O vacancy near the amorphous Al₂O₃/amorphous SiO₂ interface, within a-SiO₂, 4.7 Å beyond interface 1, first shell of 2 Si by HISS (remark: one site in one model; shallow levels aren't counted) → stable charge state at the VBM of amorphous Al₂O₃ 2 e, q at EF = E_CBM of amorphous Al₂O₃ 0.00 e